Task: estimate the PBEsol result for Cu3NiPt2 (Cm) (-2% (001) biaxial strain).
Answer: longest distance from Ni to its first shell of neighbours 2.830 Å and strain normal to the (001) plane 1.609 %

Q: What does PBE give for Co2Ni2GeSi3 (Pm) (-1.5% biaxial strain in the (001) plane)?
A: The longest distance from Ni to its first shell of neighbours is 2.856 Å and the strain normal to the (001) plane is 1.446 %.

Q: What does PBEsol give for FeMn2Ni9 (Cmmm)?
A: The longest distance from Ni to its first shell of neighbours is 2.494 Å.

Task: estimate the LDA result for PdNiGe2 (P21/m) (-3% biaxial strain in the (001) plane).
Answer: longest distance from Ni to its first shell of neighbours 2.930 Å and strain normal to the (001) plane 4.036 %

Q: What does PBE give for GeNi2Si (P21/m) (at 4 GPa)?
A: The longest distance from Ni to its first shell of neighbours is 2.834 Å and the change in volume is -2.524 %.

Task: estimate the PBE result for Co3Ni2Si10 (C2/m) (uniaxially strained by -1.5% along [010]).
Answer: longest distance from Ni to its first shell of neighbours 2.360 Å and mean transverse strain 0.474 %

Q: What does PBE give for Ge2NiZr (Pmn21) (+0.5% (001) biaxial strain)?
A: The longest distance from Ni to its first shell of neighbours is 2.501 Å and the strain normal to the (001) plane is -0.410 %.

Q: What does PBE give for NiPtRu2 (P2/m) (at 12 GPa)?
A: The longest distance from Ni to its first shell of neighbours is 2.657 Å and the change in volume is -4.003 %.

Q: What does PBEsol give for Fe2Ni5 (C2/m) (+1.5% biaxial strain in the (001) plane)?
A: The longest distance from Ni to its first shell of neighbours is 2.529 Å and the strain normal to the (001) plane is -1.502 %.

Task: estimate the PBEsol result for Ni3Sn4 (C2/m) (uniaxially strained by -0.5% along [001]).
Answer: longest distance from Ni to its first shell of neighbours 2.733 Å and mean transverse strain 0.166 %

Task: estimate the PBE result for NiPtSi2 (Pmc21) (uniaxially strained by -1.5% along [001]).
Answer: longest distance from Ni to its first shell of neighbours 2.836 Å and mean transverse strain 0.472 %

Task: estimate the PBE result for HfNiSi2 (Pmn21).
Answer: longest distance from Ni to its first shell of neighbours 2.608 Å

Task: estimate the PBEsol result for FeNi2Pt (P2/m) (+2.25% (010) biaxial strain).
Answer: longest distance from Ni to its first shell of neighbours 2.736 Å and strain normal to the (010) plane -2.950 %

Q: What does PBE give for Ge2NiPt3Si2 (Pm) (uniaxially strained by +2.4% along [010])?
A: The longest distance from Ni to its first shell of neighbours is 3.004 Å and the mean transverse strain is -0.828 %.

Q: What does PBEsol give for NiSi4Ta3 (Pm) (-3% (001) biaxial strain)?
A: The longest distance from Ni to its first shell of neighbours is 3.120 Å and the strain normal to the (001) plane is 5.736 %.

Q: What does PBE give for Ge2NiPd3Si2 (Pm) (uniaxially strained by -0.75% along [100])?
A: The longest distance from Ni to its first shell of neighbours is 2.480 Å and the mean transverse strain is 0.264 %.

Q: What does PBEsol give for Co3NiSi8 (Pmmm) (+1% (001) biaxial strain)?
A: The longest distance from Ni to its first shell of neighbours is 2.339 Å and the strain normal to the (001) plane is -0.808 %.

Task: estimate the PBEsol result for AuNiSn8 (C222) (uniaxially strained by -1.5% along [010]).
Answer: longest distance from Ni to its first shell of neighbours 2.700 Å and mean transverse strain 0.364 %

Q: What does PBEsol give for Co2NiPt (Cmmm)?
A: The longest distance from Ni to its first shell of neighbours is 2.581 Å.

Task: estimate the PBEsol result for Co3MgNi3Sn6 (Cmm2) (+1.6% (001) biaxial strain).
Answer: longest distance from Ni to its first shell of neighbours 2.771 Å and strain normal to the (001) plane -0.843 %

Q: What does PBEsol give for Al4Ni3 (C2/m) (uniaxially strained by -2.4% along [100])?
A: The longest distance from Ni to its first shell of neighbours is 2.493 Å and the mean transverse strain is 0.879 %.

Q: What does PBEsol give for Ni3Pt (Pmmm) (uniaxially strained by +2.4% along [010])?
A: The longest distance from Ni to its first shell of neighbours is 2.656 Å and the mean transverse strain is -0.797 %.

Q: What does PBE give for Ge7Ni7PdSi (Pm) (-1.6% (001) biaxial strain)?
A: The longest distance from Ni to its first shell of neighbours is 2.955 Å and the strain normal to the (001) plane is 1.837 %.

Task: estimate the PBEsol result for NiCu3Al3 (Cm) (-2.25% uniaxial strain along [010]).
Answer: longest distance from Ni to its first shell of neighbours 3.100 Å and mean transverse strain 1.189 %